Calculations on Rb₂TlI₃ (space group Immm) (+0.75% biaxial strain in the (001) plane) with HSE06 yield a maximum distance from Tl to its first-shell neighbors of 3.691 Å and a strain perpendicular to the (001) plane of -0.638 %. Calculations on TlCl₂Br (space group Cm) (at 3 GPa) with HSE06+D3 yield a maximum distance from Tl to its first-shell neighbors of 2.696 Å and a volumetric strain of -15.13 %. With r2SCAN, we obtain for Rb2KTlI4 (space group P2/m) (-1.2% uniaxial strain along [100]) a maximum distance from Tl to its first-shell neighbors of 3.563 Å and an average Poisson strain of 0.438 %.